[LAK on r2SCAN geometries] amorphous InGaZnO4 of low density (5.24 g/cm³), Ga atom (bonded to 5 O; to 4 O without the defect; 3.95 Å from the defect) at an O vacancy holding two H (charge 0; as two H on metals; the missing O was bonded to 1 In, 1 Ga and 1 Zn; nearest metals Ga at 1.7 Å, Zn at 1.8 Å, In at 2.7 Å, Zn at 2.8 Å and In at 3.5 Å) (remark: such values missed their lab check; a learned potential made the glass): ⁷¹Ga C_Q = -24.3 MHz
[r2SCAN] amorphous Ga2O3, Ga atom (bonded to 5 O at 1.85 to 1.97 Å), defect-free, quenched sample 2 (remark: such values missed their lab check; a learned potential made the glass): ⁷¹Ga C_Q = -5.3 MHz, asymmetry ηQ of the quadrupole coupling tensor = 0.52
[LAK on r2SCAN geometries] amorphous GaZnO_x (Ga/Zn = 2/1), Ga atom (bonded to 4 O; 3.37 Å from the defect) at an O vacancy holding one H (charge +1; as H on metal; the missing O was bonded to 2 Ga and 1 Zn; nearest metals Ga at 1.8 Å, Zn at 2.2 Å, Ga at 2.8 Å, Ga at 3.1 Å and Ga at 3.3 Å) (remark: such values missed their lab check; a learned potential made the glass): ⁷¹Ga C_Q = -13.2 MHz
[r2SCAN] amorphous In-Ga-Zn oxide (In:Ga:Zn = 1:3:2), Ga atom (bonded to 4 O; 3.00 Å from the defect) at interstitial H (charge -1; as H on metal; nearest metals Ga at 1.6 Å, Zn at 1.8 Å, Ga at 3.0 Å, Ga at 3.3 Å and Zn at 3.4 Å) (remark: such values missed their lab check; a learned potential made the glass; usually not the lowest form at this charge): ⁷¹Ga C_Q = 20.1 MHz, asymmetry ηQ of the quadrupole coupling tensor = 0.33
[r2SCAN] amorphous In-Ga-Zn oxide (In:Ga:Zn = 3:1:2), Ga atom (bonded to 5 O; 2.40 Å from the defect) at an O vacancy (charge +2; the missing O was bonded to 2 In and 1 Ga; nearest metals Ga at 2.4 Å, In at 2.6 Å, Ga at 3.2 Å, In at 3.3 Å and Zn at 3.4 Å) (remark: such values missed their lab check; a learned potential made the glass): ⁷¹Ga C_Q = -14.5 MHz, asymmetry ηQ of the quadrupole coupling tensor = 0.80
[LAK on r2SCAN geometries] amorphous GaZnO_x (Ga/Zn = 1/2), Ga atom (with a share of the trapped electrons; neighbours O at 1.90, 2.01 and 2.06 Å; nearest metal Zn at 2.57 Å; 1.47 Å from the defect) at an O vacancy (charge 0; the missing O was bonded to 1 Ga and 2 Zn; nearest metals Ga at 1.5 Å, Zn at 1.6 Å, Zn at 2.0 Å, Ga at 3.1 Å and Zn at 3.6 Å) (remark: such values missed their lab check; a learned potential made the glass): ⁷¹Ga C_Q = -30.9 MHz, asymmetry ηQ of the quadrupole coupling tensor = 0.08